formula & space group & method & density [g/cm³] & energy above competing phases [meV/atom] & cohesive energy [eV/atom] \\
\hline
Li1 Sb1 Sr1 & Pnma & DFT-r2SCAN & 4.35 & -79 & 3.11 \\